Calculated properties

DFT (r2SCAN) run on La₆WO₁₂ (No. 148) finished: elastic shear modulus = 54 GPa, Young's modulus of elasticity = 143 GPa
DFT (r2SCAN) run on Ca₃C₃Cl₂ (No. 63) finished: cell volume per atom = 18.5 Å^3/atom